Computed values

Task: estimate the HSE06 (relaxed in HSE06) result for Cl on O's site in amorphous InGaZnO4 (at an O site originally bonded to Ga at 1.83 Å, In at 2.11 Å, In at 2.18 Å, In at 2.27 Å, Fermi level at the conduction band minimum, against ½Cl2 and ½O2) (remark: a learned potential made the glass; not checked against measurements; one site in one model; a lower form of another sort isn't counted).
Answer: formation energy (charge +1) 3.05 eV

Q: What does rev-vdW-DF2 on r²SCAN+rVV10 geometries give for V adatom on a free-standing 1T-PtSe2 monolayer containing a single top-layer Se vacancy (remark: not checked against measurements; this method shows no barrier at that structure)?
A: The barrier to pass through the sheet from where it lands (from below) is -0.12 eV.